DFT results

With HLE16, we obtain for Mg2ZnHgS4 (space group P-42m) a mean electronic dielectric constant ε∞ of 4.200 and a zero-frequency electronic refractive index (directional average) of 2.049.
Calculations on Al1 As3 Ga3 P1 (space group Pmm2, no. 25) ((001)-plane biaxial strain: +1.5%) with GGA-PBEsol yield a calculated bandgap energy of 0.79 eV.
With MACE-MPA-0 (machine-learned potential), we obtain for Al2 Cs1 Rb1 S4 (space group C2, no. 5) an average volume per atom of 31.0 Å³/atom.
Calculations on Ca1 Ga1 Nb1 Os1 (space group F-43m, no. 216) with LAK yield a harmonic average of the effective mass of holes over crystal directions of 0.898 m_e.
Calculations on Al1 As3 Bi3 In5 (space group P3m1, no. 156) (-3% strain applied along the [11-20] axis) with N12 yield an average volume per atom of 31.9 Å³/atom.
With r²SCAN, we obtain for B1 Pt6 Y2 (space group Fm-3m, no. 225) (keeping the Y2Ni6B lattice) a mean NN distance of 2.173 Å and an avg. 1NN shell distance (Pt site) of 2.008 Å.
With HSE, we obtain for N1 S3 Y4 (space group I4/mmm, no. 139) a lowest optical phonon frequency at Γ (imaginary shown as negative) of 84.14 cm⁻¹.
Calculations on Al1 Cu1 Pt2 (space group P4/mmm, no. 123) with AM05 yield a density of electronic states g(E) within roughly 0.2 eV on either side of the Fermi level of 0.187 states/eV per atom and an average Fermi velocity of 6.203 10⁵ m/s.